Computed values

Calculations on a surface Pd atom (bonded to H and 9 Pd, and to Si of the adsorbate; 0.1 Å above the adsorbate-free surface's top heavy atom) beside reacted SiHCl3 (split into Cl3Si (on Pd) and H (on Pd)) on Pd(111) (clean surface) (surface concentration Γ = 0.95 nm⁻²) with PBEsol ΔSCF on r2SCAN+rVV10 geometries (remark: its lab check passed, but had no case like this; other products may be lower) yield a Pd 3d5/2 BE (vs. E_F, one-point calibration to experiment) of 335.41 eV and a palladium 3d5/2 core-electron binding energy shift (ΔCEBE) from the same level in the substrate of 0.33 eV.